Calculated properties

Q: What does RPBE on r²SCAN geometries give for titanium diffusing by the vacancy mechanism in TaB2 (tantalum diboride) in P6/mmm (replacing tantalum, with a tantalum-site vacancy as its partner) (remark: the same calculation in r2SCAN missed its lab check)?
A: The diffusion activation energy at constant vacancy concentration is 6.07 eV.

Task: estimate the PBEsol on r²SCAN geometries result for W migration by the vacancy mechanism in Pd2Si in P-62m (on Pd's site, paired with a vacancy of Pd) (remark: the same calculation in r2SCAN missed its lab check).
Answer: diffusion activation energy at constant vacancy concentration 1.49 eV

Task: estimate the RPBE on r²SCAN geometries result for iridium diffusing by the vacancy mechanism in NbAl3 (niobium trialuminide) in I4/mmm (replacing aluminum, with an aluminum-site vacancy as its partner) (remark: the same calculation in r2SCAN missed its lab check).
Answer: diffusion activation energy at constant vacancy concentration 1.94 eV

Q: What does RPBE on r²SCAN geometries give for rhodium diffusing by the vacancy mechanism in MoSi2 (molybdenum disilicide) in I4/mmm (replacing molybdenum, with a molybdenum-site vacancy as its partner) (remark: the same calculation in r2SCAN missed its lab check; may not be converged with the cell's size; an upper bound)?
A: The diffusion activation energy at constant vacancy concentration is 5.41 eV.

Task: estimate the r²SCAN result for aluminum diffusing by the vacancy mechanism in ZrSi2 (zirconium disilicide) in Cmcm (substitutional on the Si site, bound to V_Si, lattice parameters c < a < b) (remark: this method missed its lab check).
Answer: diffusion activation energy at constant vacancy concentration 1.43 eV

Q: What does r²SCAN give for Be migration by the vacancy mechanism in ZrB2 in P6/mmm (on Zr's site, paired with a vacancy of Zr) (remark: this method missed its lab check; may not be converged with the cell's size; an upper bound)?
A: The diffusion activation energy at constant vacancy concentration is 4.29 eV.

Task: estimate the RPBE on r²SCAN geometries result for potassium diffusing by the vacancy mechanism in intermetallic RuTi in Pm-3m (replacing titanium, with a titanium-site vacancy as its partner) (remark: the same calculation in r2SCAN missed its lab check; may not be converged with the cell's size; an upper bound).
Answer: diffusion activation energy at constant vacancy concentration 2.37 eV

Q: What does optB86b-vdW on r²SCAN geometries give for platinum diffusing by the vacancy mechanism in TiSi2 (titanium disilicide) in Cmcm (Ti-site substitution plus Ti vacancy, a < c < b cell convention) (remark: the same calculation in r2SCAN missed its lab check)?
A: The diffusion activation energy at constant vacancy concentration is 3.52 eV.

Q: What does RPBE on r²SCAN geometries give for manganese diffusing by the vacancy mechanism in titanium tantalum nitride (TiTaN2) in I41/amd (ordered alloy, substitutional on the N site, paired with a N vacancy) (remark: the same calculation in r2SCAN missed its lab check; a lower path may be missing)?
A: The diffusion activation energy at constant vacancy concentration is 1.47 eV.

Task: estimate the RPBE on r²SCAN geometries result for gallium diffusing by the vacancy mechanism in Ni3Si (trinickel silicide) in Pm-3m (replacing nickel, with a nickel-site vacancy as its partner) (remark: the same calculation in r2SCAN missed its lab check; an upper bound).
Answer: diffusion activation energy at constant vacancy concentration 0.68 eV

Q: What does PBEsol on r²SCAN geometries give for La migration by the vacancy mechanism in Nb4N3 in I4/mmm (on Nb's site, paired with a vacancy of Nb) (remark: the same calculation in r2SCAN missed its lab check)?
A: The diffusion activation energy at constant vacancy concentration is 3.18 eV.

Q: What does RPBE on r²SCAN geometries give for In migration by the vacancy mechanism in TaC in Fm-3m (on C's site, paired with a vacancy of C) (remark: the same calculation in r2SCAN missed its lab check)?
A: The diffusion activation energy at constant vacancy concentration is 2.69 eV.

Q: What does r²SCAN give for germanium diffusing by the vacancy mechanism in WC (tungsten carbide) in P-6m2 (replacing carbon, with a carbon-site vacancy as its partner) (remark: this method missed its lab check)?
A: The diffusion activation energy at constant vacancy concentration is 3.66 eV.

Q: What does optB86b-vdW on r²SCAN geometries give for manganese diffusing by the vacancy mechanism in NbC (niobium monocarbide) in Fm-3m (replacing carbon, with a carbon-site vacancy as its partner) (remark: the same calculation in r2SCAN missed its lab check)?
A: The diffusion activation energy at constant vacancy concentration is 1.91 eV.

Task: estimate the RPBE on r²SCAN geometries result for cadmium diffusing by the vacancy mechanism in VN (vanadium mononitride) in P-6m2 (replacing nitrogen, with a nitrogen-site vacancy as its partner) (remark: the same calculation in r2SCAN missed its lab check; a structure wasn't relaxed in its final electronic state; an upper bound).
Answer: diffusion activation energy at constant vacancy concentration 2.10 eV

Q: What does optB86b-vdW on r²SCAN geometries give for sodium diffusing by the vacancy mechanism in HfB2 (hafnium diboride) in P6/mmm (replacing hafnium, with a hafnium-site vacancy as its partner) (remark: the same calculation in r2SCAN missed its lab check; may not be converged with the cell's size)?
A: The diffusion activation energy at constant vacancy concentration is 5.90 eV.

Task: estimate the optB86b-vdW on r²SCAN geometries result for palladium diffusing by the vacancy mechanism in PtAl2 (platinum dialuminide) in Fm-3m (replacing aluminum, with an aluminum-site vacancy as its partner) (remark: the same calculation in r2SCAN missed its lab check).
Answer: diffusion activation energy at constant vacancy concentration 0.85 eV

Task: estimate the r²SCAN result for copper diffusing by the vacancy mechanism in intermetallic Ru2Al3 in I4/mmm (replacing aluminum, with an aluminum-site vacancy as its partner) (remark: this method missed its lab check; an upper bound).
Answer: diffusion activation energy at constant vacancy concentration 0.91 eV

Q: What does optB86b-vdW on r²SCAN geometries give for rhenium diffusing by the vacancy mechanism in Ta2C (tantalum hemicarbide) in P-3m1 (replacing tantalum, with a tantalum-site vacancy as its partner) (remark: the same calculation in r2SCAN missed its lab check; a structure wasn't relaxed in its final electronic state)?
A: The diffusion activation energy at constant vacancy concentration is 3.58 eV.

Task: estimate the RPBE on r²SCAN geometries result for silver diffusing by the vacancy mechanism in MoC (molybdenum monocarbide) in P-6m2 (replacing carbon, with a carbon-site vacancy as its partner) (remark: the same calculation in r2SCAN missed its lab check; an upper bound).
Answer: diffusion activation energy at constant vacancy concentration 1.96 eV

Task: estimate the PBEsol on r²SCAN geometries result for silicon diffusing by the vacancy mechanism in RuAl (ruthenium aluminide) in Pm-3m (initial configuration Si on Ru site plus V(Ru), ground-state pair has Si shifted to the Al site) (remark: the same calculation in r2SCAN missed its lab check).
Answer: diffusion activation energy at constant vacancy concentration 0.94 eV

Task: estimate the optB86b-vdW on r²SCAN geometries result for osmium diffusing by the vacancy mechanism in IrO2 (iridium dioxide) in P42/mnm (replacing iridium, with an iridium-site vacancy as its partner) (remark: the same calculation in r2SCAN missed its lab check).
Answer: diffusion activation energy at constant vacancy concentration 4.51 eV

Task: estimate the PBEsol on r²SCAN geometries result for rhodium diffusing by the vacancy mechanism in CoSi2 (cobalt disilicide) in Fm-3m (initial configuration Rh on Si site plus V(Si), ground-state pair has Rh shifted to the Co site) (remark: the same calculation in r2SCAN missed its lab check; an upper bound; a lower path may be missing).
Answer: diffusion activation energy at constant vacancy concentration 1.32 eV

Task: estimate the r²SCAN result for potassium diffusing by the vacancy mechanism in MoP (molybdenum phosphide) in P-6m2 (replacing molybdenum, with a molybdenum-site vacancy as its partner) (remark: this method missed its lab check; a structure wasn't relaxed in its final electronic state; an upper bound).
Answer: diffusion activation energy at constant vacancy concentration 3.55 eV